Simulation summary

Task: estimate the r²SCAN+U shifted to the HSE06 gap result for Co3(BO3)(PO4) (Cm).
Answer: refractive index at long wavelengths 1.75, electronic permittivity 3.08, refractive index at 589 nm 1.78, birefringence at long wavelengths 0.031, birefringence at 589 nm 0.034 and Abbe number 46

Q: What does r²SCAN shifted to the HSE06 gap give for Ac6PuO12 (No. 148)?
A: The refractive index at long wavelengths is 1.99, the electronic permittivity is 3.95, the refractive index at 589 nm is 2.04, the birefringence at long wavelengths is 0.035, the birefringence at 589 nm is 0.041 and the onset of direct absorption at 1 per μm is 3.37 eV.

Task: estimate the r²SCAN shifted to the HSE06 gap result for Na2HgPdF8 (No. 10).
Answer: refractive index at long wavelengths 1.61, electronic permittivity 2.60, refractive index at 589 nm 1.64, birefringence at long wavelengths 0.079, birefringence at 589 nm 0.085 and Abbe number 31

Q: What does r²SCAN+rVV10 shifted to the HSE06 gap give for NaTlBr2 (No. 166)?
A: The refractive index at long wavelengths is 1.98, the electronic permittivity is 3.93, the refractive index at 589 nm is 2.06, the birefringence at long wavelengths is 0.073, the birefringence at 589 nm is 0.087 and the Abbe number is 19.